amorphous 5:1:6 indium-gallium-zinc oxide, In atom (bonded to 5 O; 3.02 Å from the defect) at interstitial H (charge -1; as a hydroxyl; nearest metals Zn at 2.4 Å, Ga at 2.5 Å, Zn at 2.6 Å, In at 2.8 Å and In at 3.0 Å) by LAK on r2SCAN geometries (remark: such values missed their lab check, which had only other elements; a learned potential made the glass; it may ionize in a larger cell; metals trap two of the electrons, and in HSE06 such forms are almost never as stable as charge +1) => ¹¹⁵In NQCC (C_Q) 224 MHz
low-density amorphous InGaZnO$_{4}$ (4.75 g/cm³), In atom (bonded to 3 O and 1 H; to 4 O without the defect; 1.87 Å from the defect) at an O vacancy holding one H (charge +1; as H on metal; the missing O was bonded to 2 In and 1 Ga; nearest metals Ga at 1.9 Å, In at 2.4 Å, In at 2.9 Å, Zn at 3.3 Å and Zn at 4.0 Å) by HSE06 on r2SCAN geometries (remark: such values missed their lab check, which had only other elements; a learned potential made the glass) => ¹¹⁵In NQCC (C_Q) 345 MHz
amorphous In-Ga-Zn oxide (In:Ga:Zn = 2:1:1), In atom (bonded to 6 O; 3.71 Å from the defect) at an O vacancy (charge 0; the missing O was bonded to 2 In, 1 Ga and 1 Zn; nearest metals Ga at 1.7 Å, In at 2.0 Å, In at 2.2 Å, Zn at 2.2 Å and Zn at 3.1 Å) by HSE06 on r2SCAN geometries (remark: such values missed their lab check, which had only other elements; a learned potential made the glass; it may ionize in a larger cell) => ¹¹⁵In NQCC (C_Q) -282 MHz
amorphous 10:1:1 indium-gallium-zinc oxide, In atom (bonded to 6 O at 2.08 to 2.36 Å), no defects, quench #1 by DFT-r2SCAN (remark: such values missed their lab check, which had only other elements; a learned potential made the glass) => ¹¹⁵In NQCC (C_Q) -237 MHz, EFG asymmetry parameter η 0.80
amorphous 3:1:2 indium-gallium-zinc oxide, In atom (with a share of the trapped electrons; neighbours O at 2.09, 2.17, 2.31, 2.42 and 2.45 Å; nearest metal In at 3.03 Å; 1.65 Å from the defect) at an O vacancy (charge 0; the missing O was bonded to 2 In and 1 Ga; nearest metals In at 1.5 Å, In at 1.6 Å, Ga at 2.9 Å, Ga at 3.1 Å and In at 3.4 Å) by LAK on r2SCAN geometries (remark: such values missed their lab check, which had only other elements; a learned potential made the glass; it may ionize in a larger cell; includes a lasting rearrangement of the glass; the sign means little, as η is near 1) => ¹¹⁵In NQCC (C_Q) -236 MHz, EFG asymmetry parameter η 0.93
amorphous 4:1:1 indium-gallium-zinc oxide, In atom (with a share of the trapped electrons; neighbours O at 2.12, 2.14, 2.23 and 2.33 Å; nearest metal Zn at 2.57 Å; 2.33 Å from the defect) at interstitial H (charge -1; as a hydroxyl; nearest metals In at 2.3 Å, Zn at 2.4 Å, In at 2.6 Å, In at 2.7 Å and In at 3.4 Å) by HSE06 on r2SCAN geometries (remark: such values missed their lab check, which had only other elements; a learned potential made the glass; it may ionize in a larger cell; metals trap two of the electrons, and in HSE06 such forms are almost never as stable as charge +1; includes a lasting rearrangement of the glass) => ¹¹⁵In NQCC (C_Q) -233 MHz, EFG asymmetry parameter η 0.74
amorphous 3:2:1 indium-gallium-zinc oxide, In atom (bonded to 5 O; 3.48 Å from the defect) at an O vacancy holding one H (charge -1; as H on metal; the missing O was bonded to 2 In, 1 Ga and 1 Zn; nearest metals Ga at 2.1 Å, In at 2.1 Å, Zn at 2.4 Å, In at 2.5 Å and In at 3.6 Å) by DFT-r2SCAN (remark: such values missed their lab check, which had only other elements; a learned potential made the glass; metals trap two of the electrons, and in HSE06 such forms are almost never as stable as charge +1; includes a lasting rearrangement of the glass) => ¹¹⁵In NQCC (C_Q) -221 MHz, EFG asymmetry parameter η 0.89
amorphous In-Zn oxide (In:Zn = 5:1), In atom (with a share of the trapped electrons; neighbours O at 2.16, 2.19 and 2.25 Å; nearest metal In at 3.01 Å; 1.9 Å from the defect) at an O vacancy (charge 0; the missing O was bonded to 3 In; nearest metals In at 1.9 Å, In at 2.5 Å, In at 2.5 Å, In at 3.1 Å and In at 3.3 Å) by HSE06 on r2SCAN geometries (remark: such values missed their lab check, which had only other elements; a learned potential made the glass; it may ionize in a larger cell) => ¹¹⁵In NQCC (C_Q) -229 MHz, EFG asymmetry parameter η 0.55
amorphous indium zinc oxide with an atomic In:Zn ratio of 1:1, In atom (bonded to 6 O; 3.73 Å from the defect) at an O vacancy holding one H (charge +1; as H on metal; the missing O was bonded to 4 In; nearest metals In at 2.1 Å, In at 2.1 Å, In at 2.4 Å, In at 2.5 Å and In at 3.6 Å) by HSE06 on r2SCAN geometries (remark: such values missed their lab check, which had only other elements; a learned potential made the glass) => ¹¹⁵In NQCC (C_Q) 167 MHz
amorphous In2O3, In atom (bonded to 5 O at 2.08 to 2.35 Å), defect-free, quenched sample 3 by HSE06 on r2SCAN geometries (remark: such values missed their lab check, which had only other elements; a learned potential made the glass) => ¹¹⁵In NQCC (C_Q) -216 MHz
amorphous indium gallium oxide with an atomic In:Ga ratio of 1:1, In atom (bonded to 6 O; 3.16 Å from the defect) at interstitial H (charge +1; as a hydroxyl; nearest metals Ga at 2.4 Å, In at 2.6 Å, Ga at 2.9 Å, In at 3.0 Å and In at 3.2 Å) by LAK on r2SCAN geometries (remark: such values missed their lab check, which had only other elements; a learned potential made the glass; the sign means little, as η is near 1) => ¹¹⁵In NQCC (C_Q) 195 MHz
amorphous indium gallium oxide with an atomic In:Ga ratio of 3:1, In atom (bonded to 6 O; 3.92 Å from the defect) at interstitial H (charge -1; as H on metal; nearest metals Ga at 1.5 Å, Ga at 3.0 Å, In at 3.0 Å, Ga at 3.1 Å and Ga at 3.2 Å) by DFT-r2SCAN (remark: such values missed their lab check, which had only other elements; a learned potential made the glass; usually not the lowest form at this charge; the sign means little, as η is near 1) => ¹¹⁵In NQCC (C_Q) 153 MHz, EFG asymmetry parameter η 0.94